CoFe$_{2}$Pd [Pmmm] (-1.5% biaxial strain parallel to (010)) was studied in MACE-MPA-0 (machine-learned potential), where its average volume per atom equals 12.8 Å³/atom.